We ran DFT-LDA on tetragonal WNi (space group P4/mmm) (remark: without LO-TO splitting) and found that its maximum zone-center phonon frequency (no LO-TO splitting) is 233 cm-1.
When monoclinic ordered GaP₀.₅Sb₀.₅ (space group Cm) is calculated with PET-MAD-S 1.6 (machine-learned potential), the formation enthalpy is -0.31 eV atom⁻¹.
We ran DFT (PBEsol) on monoclinic Sn₂Te₅ (space group C2/m) and found that its V/N is 33.1 A^3/atom.
We ran DFT (r2SCAN) on orthorhombic Fe₅Ga (space group Cmmm) (+0.8% biaxial strain in the (001) plane) and found that its V/N is 12.1 A^3/atom.
When monoclinic Be₂ZnCdTe₄ (space group Pm) is calculated with DFT (r2SCAN), the V/N is 26.9 A^3/atom.
We ran DFT (r2SCAN) on orthorhombic AlVO₄ (space group Cmcm) (remark: without LO-TO splitting) and found that its maximum zone-center phonon frequency (no LO-TO splitting) is 998 cm-1.
When InGa3VSb5 (space group R3m) is calculated with PET-OMat-S (machine-learned potential) (remark: without LO-TO splitting), the maximum zone-center phonon frequency (no LO-TO splitting) is 231 cm-1.
When Cs2AuAlH6 (space group Cm) is calculated with DFT (PBEsol), the formation enthalpy is -0.21 eV atom⁻¹.
When HfTiO4 (space group I41md) (+1.2% uniaxial strain along [001]) is calculated with DFT (PBEsol) (remark: without LO-TO splitting), the maximum zone-center phonon frequency (no LO-TO splitting) is 796 cm-1.
We ran r2SCAN+D3(BJ) on NaCd2GaS4 (space group I-42m) and found that its direction-averaged hole mass m_h (harmonic mean) is 0.514 m0.
When hexagonal ZrWC (space group P6̄2m) is calculated with WC, the density of states within about 0.2 eV of the Fermi energy is 0.737 states/eV per atom.
We ran optB86b-vdW on tetragonal B₂PAs (space group P4̄m2) (-1.5% biaxial strain in the (100) plane) and found that its energy relative to the unstrained structure is 7.166 meV/atom and its ⟨σ_∥⟩ (tension positive) is -6.078 GPa.